According to PET-OMat-S (machine-learned potential), CaMg$_2$P$_2$ in P$\bar{3}$m1 (uniaxial strain ε = -3.6% along [0001]) (remark: without LO-TO splitting) has a top optical phonon of 315 cm⁻¹.
At the r²SCAN+D3(BJ) level, HfSeTe in P3m1 (+2.4% uniaxial strain along [11-20]) (remark: without LO-TO splitting) shows a top optical phonon of 209 cm⁻¹.